Calculated properties

When BaPd(010) on top of NbRuSb(110), coincidence cell 2 is calculated with r2SCAN+rVV10 (remark: this method failed a lab check: work of separation), the work of separation is 1.47 J/m².

When F-43m GaSb(111)B on P63/mmc WSe2(0001), fit 2 is calculated with r2SCAN+rVV10 with HSE06 band edges, the valence offset (film less substrate) is 0.992 eV and the conduction offset (film less substrate) is 0.191 eV.

When CaTiO3(001) on top of MgF2(100) is calculated with r2SCAN+rVV10, the work of separation is 1.64 J/m², the shortest distance across is 2.00 Å and the interface dipole is -1.91 eV.

When RuAl2(111)/zinc-blende BN(110) is calculated with r2SCAN+rVV10 with HSE06 band edges, the valence offset (film less substrate) is 3.43 eV and the conduction offset (film less substrate) is -1.77 eV.

When 1L-SnSe/1L-PtSSe is calculated with r2SCAN+rVV10 with HSE06 band edges (remark: this method failed a lab check: barrier for holes), the hole barrier from the lower sheet into the upper is -1.11 eV.

When P-3m1 ZrSe2(0001) on Pnnm RuSb2(010) is calculated with r2SCAN+rVV10, the work of separation is 0.292 J/m², the shortest distance across is 2.69 Å and the interface dipole is 0.572 eV.

We ran r2SCAN+rVV10 with HSE06 band edges on C2/m Ni3Sn4(001) on P-4m2 CdZnTe2(001) [zincblende (100)] (remark: this method failed a lab check: a barrier's change between two metals on one substrate) and found that its electron barrier is 0.829 eV and its hole barrier is 0.700 eV.

When Pa-3 FeS2(100) on I4/mmm SrO2(001) is calculated with r2SCAN+rVV10 with HSE06 band edges, the valence offset (film less substrate) is -0.375 eV and the conduction offset (film less substrate) is -2.84 eV.

We ran r2SCAN+rVV10 on Pm-3m NdHg(110) on P4/nmm LaOF(001) and found that its shortest distance across is 2.30 Å and its interface dipole is 0.126 eV.

When the interface between IrW and amorphous ZrO2 is calculated with r2SCAN with HSE06 band edges (remark: a learned potential made the glass; doubtful), the hole barrier is 3.57 eV.

When Sr2B2O5(001)/YAlO3(001) is calculated with r2SCAN+rVV10 with HSE06 band edges, the valence offset (film less substrate) is -0.231 eV and the conduction offset (film less substrate) is -1.42 eV.

When R-3m RbNdS2(10-14) on P-1 In4Sn3O12(001) is calculated with r2SCAN+rVV10 with HSE06 band edges (remark: 4f levels left out), the valence offset (film less substrate) is 1.42 eV and the conduction offset (film less substrate) is 1.72 eV.

When Ag(111) on top of Sr-terminated orthorhombic perovskite-structured SrZrO3(010) is calculated with r2SCAN+rVV10 with HSE06 band edges, the electron barrier is 2.62 eV.

When Fd-3m La2Hf2O7(110) on P-421m BaSe3(100) is calculated with r2SCAN+rVV10 with HSE06 band edges, the valence offset (film less substrate) is -1.96 eV and the conduction offset (film less substrate) is 2.08 eV.

We ran r2SCAN with HSE06 band edges on the interface between Ga3Pt and amorphous Al2O3 (remark: a learned potential made the glass; doubtful) and found that its hole barrier is 4.47 eV.

We ran r2SCAN+rVV10 with HSE06 band edges on Rb2PtS2(001)/CuGaS2(110) and found that its valence offset (film less substrate) is 1.48 eV and its conduction offset (film less substrate) is 1.71 eV.